When Al1 C1 Ta1 Zr1 [P6_3mc, hexagonal] is calculated with r2SCAN meta-GGA, the rigidity modulus is 119 GPa, the Young's modulus (Y) is 289 GPa, the Poisson's ratio ν is 0.21, the ρ_calc is 8.26 g/cm³, the bulk modulus is 168 GPa and the universal anisotropy factor AU is 0.10.